1. H-covered Si(001)-2×1 with rebonded SB steps, reaction SiCl4(g) + H* → SiCl3* + HCl(g) (exchange with a surface group; the two bonds swap partners) at a surface Si atom that is rebonded to a step, 4.73 nm² cell: transition-state theory on ωB97M-V//r²SCAN+rVV10 (remark: not checked against measurements; a lower path may exist) log10 of the rate constant in s⁻¹ from the adsorbed state at 800 °C 3.1, log10 of the rate constant in s⁻¹ from the adsorbed state at 1000 °C 4.7
2. otherwise hydrogen-terminated Si(001) 2x1 surface with rebonded SB-type steps, reaction Br* + H* → HBr(g) (recombinative desorption) at the two atoms of the upper terrace's last dimer (Ge-Br and Ge-H), 4.73 nm² cell: transition-state theory on r²SCAN+rVV10 (remark: this method missed its lab check on barriers; a lower path may exist; the products lie above the transition state; the saddle may be that of another motion) decadic logarithm of the kinetic constant for passing over the barrier, k in s⁻¹, at 400 °C -1.1, decadic logarithm of the kinetic constant for passing over the barrier, k in s⁻¹, at 600 °C 2.5, decadic logarithm of the kinetic constant for passing over the barrier, k in s⁻¹, at 800 °C 4.8, decadic logarithm of the kinetic constant for passing over the barrier, k in s⁻¹, at 1000 °C 6.3
3. α-cristobalite SiO2(101) with 4.9 single silanols per nm², reaction O-SiMe3* + SiCl4 → O-SiCl3* + SiMe3Cl (inhibitor's displacement; following O-H* + SiMe3(NMe2) → O-SiMe3* + HNMe2; the grafted Si is bonded to one O of the surface), 1.63 nm² cell: transition-state theory on r²SCAN+rVV10 (remark: not checked against measurements) log10 of the rate constant in s⁻¹ from the adsorbed state at 300 °C -14.5, log10 of the rate constant in s⁻¹ from the adsorbed state at 400 °C -10.8